Simulation summary

| crystal | case | functional | remark | result |
|---|---|---|---|---|
| amorphous InGaZnO4 (cooled at 270 K/ps) | Zn atom (bonded to 6 O at 1.96 to 2.44 Å), defect-free, quenched sample 7 | LAK on r²SCAN geometries | such values missed their lab check; a learned potential made the glass | ⁶⁷Zn quadrupole coupling constant (C_Q) -19.5 MHz |
| amorphous In-Ga-Zn oxide (In:Ga:Zn = 1:1:4) | Zn atom (bonded to 4 O; 3.87 Å from the defect) at an O vacancy holding two H (charge 0; as two H on metals; the missing O was bonded to 4 Zn; nearest metals Zn at 1.9 Å, Zn at 2.0 Å, Zn at 2.1 Å, Zn at 2.1 Å and Zn at 3.7 Å) | r2SCAN | such values missed their lab check; a learned potential made the glass; includes a lasting rearrangement of the glass | ⁶⁷Zn quadrupole coupling constant (C_Q) 34.1 MHz; asymmetry η_Q of the quadrupole coupling tensor 0.89 |
| a-In–Ga–Zn–O with cation ratio In:Ga:Zn = 1:1:2 | Zn atom (neighbours O at 1.90, 1.98, 1.98 and 1.99 Å; nearest metal In at 3.01 Å; 2.33 Å from the defect) at interstitial H (charge +1; as a hydroxyl; nearest metals Zn at 2.3 Å, In at 2.6 Å, In at 2.8 Å, Ga at 2.8 Å and Zn at 3.3 Å) | r2SCAN | such values missed their lab check; a learned potential made the glass | ⁶⁷Zn quadrupole coupling constant (C_Q) 12.6 MHz; asymmetry η_Q of the quadrupole coupling tensor 0.85 |
| In-Zn-O in the amorphous phase (In:Zn at. ratio 1:5) | Zn atom (bonded to 4 O at 1.96 to 2.09 Å), no defects, quench #2 | HSE06 on r²SCAN geometries | such values missed their lab check; a learned potential made the glass | ⁶⁷Zn quadrupole coupling constant (C_Q) 19.5 MHz |
| In-Zn-O in the amorphous phase (In:Zn at. ratio 1:3) | Zn atom (bonded to 4 O at 1.90 to 2.20 Å), no defects, quench #1 | r²SCAN with semicore states | such values missed their lab check; a learned potential made the glass | ⁶⁷Zn quadrupole coupling constant (C_Q) 25.2 MHz |
| amorphous In-Ga-Zn oxide (In:Ga:Zn = 3:1:2) | Zn atom (bonded to 4 O at 1.89 to 2.16 Å), defect-free, quenched sample 7 | LAK on r²SCAN geometries | such values missed their lab check; a learned potential made the glass; the sign means little, as η is near 1 | ⁶⁷Zn quadrupole coupling constant (C_Q) -29.4 MHz |
| Ga-Zn-O in the amorphous phase (Ga:Zn at. ratio 1:2) | Zn atom (bonded to 4 O at 1.87 to 2.05 Å), no defects, quench #1 | r2SCAN | such values missed their lab check; a learned potential made the glass | ⁶⁷Zn quadrupole coupling constant (C_Q) -22.7 MHz; asymmetry η_Q of the quadrupole coupling tensor 0.23 |
| amorphous In-Ga-Zn oxide (In:Ga:Zn = 1:3:6) | Zn atom (bonded to 4 O; 3.58 Å from the defect) at interstitial H (charge -1; as a hydroxyl; nearest metals Ga at 2.4 Å, Zn at 2.5 Å, Zn at 2.6 Å, Zn at 2.7 Å and Ga at 2.9 Å) | r2SCAN | such values missed their lab check; a learned potential made the glass; metals trap two of the electrons, and in HSE06 such forms are almost never as stable as charge +1; includes a lasting rearrangement of the glass | ⁶⁷Zn quadrupole coupling constant (C_Q) -22.1 MHz; asymmetry η_Q of the quadrupole coupling tensor 0.85 |
| a-In–Ga–Zn–O with cation ratio In:Ga:Zn = 4:2:3 | Zn atom (bonded to 4 O at 1.94 to 2.06 Å), no defects, quench #3 | r²SCAN with semicore states | such values missed their lab check; a learned potential made the glass | ⁶⁷Zn quadrupole coupling constant (C_Q) 29.3 MHz |
| a-In–Ga–Zn–O with cation ratio In:Ga:Zn = 10:1:1 | Zn atom (bonded to 4 O at 1.97 to 2.06 Å), no defects, quench #2 | LAK on r²SCAN geometries | such values missed their lab check; a learned potential made the glass | ⁶⁷Zn quadrupole coupling constant (C_Q) -5.8 MHz |
| Ga-Zn-O in the amorphous phase (Ga:Zn at. ratio 1:1) | Zn atom (bonded to 4 O at 1.94 to 2.18 Å), no defects, quench #2 | LAK on r²SCAN geometries | such values missed their lab check; a learned potential made the glass | ⁶⁷Zn quadrupole coupling constant (C_Q) 25.5 MHz |
| a-In–Ga–Zn–O with cation ratio In:Ga:Zn = 5:1:6 | Zn atom (bonded to 5 O; 3.81 Å from the defect) at interstitial H (charge +1; as a hydroxyl; nearest metals Zn at 2.5 Å, In at 2.6 Å, In at 2.7 Å, In at 3.1 Å and Ga at 3.2 Å) | r2SCAN | such values missed their lab check; a learned potential made the glass | ⁶⁷Zn quadrupole coupling constant (C_Q) -27.6 MHz; asymmetry η_Q of the quadrupole coupling tensor 0.67 |
| a-In–Ga–Zn–O with cation ratio In:Ga:Zn = 4:1:1 | Zn atom (neighbours O at 1.92, 2.07, 2.10 and 2.22 Å; H at 1.76 Å; nearest metal In at 2.78 Å; 1.64 Å from the defect) at an O vacancy holding one H (charge -1; as H on metal; the missing O was bonded to 3 In and 1 Zn; nearest metals Zn at 1.6 Å, In at 2.1 Å, In at 2.2 Å, In at 3.6 Å and In at 3.7 Å) | LAK on r²SCAN geometries | such values missed their lab check; a learned potential made the glass; it may ionize in a larger cell; metals trap two of the electrons, and in HSE06 such forms are almost never as stable as charge +1; includes a lasting rearrangement of the glass | ⁶⁷Zn quadrupole coupling constant (C_Q) 33.1 MHz; asymmetry η_Q of the quadrupole coupling tensor 0.30 |
| a-In–Ga–Zn–O with cation ratio In:Ga:Zn = 3:2:1 | Zn atom (bonded to 5 O at 2.01 to 2.18 Å), no defects, quench #2 | HSE06 on r²SCAN geometries | such values missed their lab check; a learned potential made the glass | ⁶⁷Zn quadrupole coupling constant (C_Q) 17.5 MHz |
| amorphous In-Ga-Zn oxide (In:Ga:Zn = 1:3:2) | Zn atom (bonded to 4 O at 1.90 to 2.10 Å), defect-free, quenched sample 3 | LAK on r²SCAN geometries | such values missed their lab check; a learned potential made the glass | ⁶⁷Zn quadrupole coupling constant (C_Q) 14.9 MHz |